Calculated properties

| Compound | Case | Method | Remark | Result |
|---|---|---|---|---|
| dried amorphous SiO2, with strained, exposed Si and 1.4 free OH per nm² | reaction O-H* + WF6 → O-WF5* + HF (first ligand exchange), lateral cell size 1.45 nm² | HSE06-D3(BJ)//r2SCAN+rVV10 | r2SCAN+rVV10 missed its lab check on barriers; may bind too strongly, as part of the slab is held; one patch of a glass that a learned potential made | activation energy from the adsorbed state 0.90 eV; overall barrier for reaction and desorption, taken as the largest uphill energy difference from any earlier to any later state 0.90 eV |
| Si(110), with one F on each top Si atom | etch step F2(g) → F (on a further Si) + F (on the site's neighbour Si), with the surface's Si-Si parted (the first reaction of F2 near the Si-Si chain bond of (*Si)(*SiF)2SiF), 1.25 nm² cell | rev-vdW-DF2//r2SCAN+rVV10 | r2SCAN+rVV10 missed its lab check on barriers; a lower path may exist; another bond may react more easily | activation energy from the adsorbed state 0.09 eV; ΔE_TS vs. isolated reactants -0.01 eV; ΔE‡_rev 6.48 eV; largest energy rise from any state to a later one on the reaction profile (overall barrier) 0.09 eV |